Calculated properties

crystal, case, theory, remark, total energy difference with respect to the Pca2_1 ferroelectric film [meV per formula unit]
polar orthorhombic (Pca21) HfO2 with Gd on 12.5% of the cation sites and compensating vacancies on 3.12% of the O sites, "clamped to the polar phase's (001) plane at +2% biaxial strain, in its own lowest orientation, one quasi-random Hf28Gd4O62 cell", DFT (LDA), not checked against measurements, -16.4